When the B1 KI(100)/cubic Si(100) heterojunction is calculated with r2SCAN+rVV10 with HSE06 band edges, the valence-band edge of KI above that of Si is -1.63 eV and the conduction-band edge of KI above that of Si is 1.96 eV.
We ran r2SCAN+rVV10 with HSE06 band edges on the rhombohedral YOF(0001)/hexagonal BaAgSb(0001) heterojunction and found that its valence-band edge of YOF above that of BaAgSb is -6.43 eV and its conduction-band edge of YOF above that of BaAgSb is -0.126 eV.
We ran r2SCAN+rVV10 with HSE06 band edges on the tetragonal Sr4P2O(110)/tetragonal CuGaSe2(101) heterojunction and found that its valence-band edge of Sr4P2O above that of CuGaSe2 is 1.04 eV and its conduction-band edge of Sr4P2O above that of CuGaSe2 is 1.58 eV.
When the chalcopyrite CuBS2(103)/tetragonal SnO2(101) heterojunction is calculated with r2SCAN+rVV10 with HSE06 band edges, the valence-band edge of CuBS2 above that of SnO2 is 1.92 eV and the conduction-band edge of CuBS2 above that of SnO2 is 1.81 eV.
When the cubic PbTe(111)/yellow TlI(010) heterojunction is calculated with r2SCAN+rVV10 with HSE06 band edges, the valence-band edge of PbTe above that of TlI is 0.909 eV and the conduction-band edge of PbTe above that of TlI is -0.956 eV.
We ran r2SCAN+rVV10 with HSE06 band edges on the cubic CeO2(110)/orthorhombic CaTiO3(001) heterojunction and found that its valence-band edge of CeO2 above that of CaTiO3 is 0.955 eV and its conduction-band edge of CeO2 above that of CaTiO3 is 0.507 eV.
When the tetragonal BaSrTi2O6(100) [perovskite (110)]/orthorhombic CsS(011) heterojunction is calculated with r2SCAN+rVV10 with HSE06 band edges, the valence-band edge of BaSrTi2O6 above that of CsS is -2.75 eV and the conduction-band edge of BaSrTi2O6 above that of CsS is -2.15 eV.
When the rhombohedral Sb2Te3(0001)/hexagonal MoSe2(0001) heterojunction, lattice match 2 is calculated with r2SCAN+rVV10 with HSE06 band edges, the valence-band edge of Sb2Te3 above that of MoSe2 is 0.516 eV and the conduction-band edge of Sb2Te3 above that of MoSe2 is -0.674 eV.